Computed values

## orthorhombic MgZnO2 (Pmc2_1), palladium incorporated on the zinc sublattice, ordered phase of the alloy
DD-RSH-CAM results
distance from the Pd atom to its nearest neighbour, O (charge -1): 2.17 Å
displacement of the Pd atom from the lattice site (charge -1): 0.36 Å

## macedonite (PbTiO3), palladium incorporated on the titanium sublattice
DD-RSH-CAM results
remark: this charge state isn't settled
distance from the Pd atom to its nearest neighbour, O (charge +4): 1.92 Å
displacement of the Pd atom from the lattice site (charge +4): 0.43 Å
distance from the Pd atom to its nearest neighbour, O (charge +3): 1.89 Å
displacement of the Pd atom from the lattice site (charge +3): 0.53 Å
distance from the Pd atom to its nearest neighbour, O (charge +1): 1.87 Å
displacement of the Pd atom from the lattice site (charge +1): 0.48 Å